formula, space group, system, functional, outward shift δz of outer O atoms with respect to mid-slab [angstrom]
AlVO3, P-1, "(100) surface, ending in O over O and AlV", r2SCAN+U, -0.11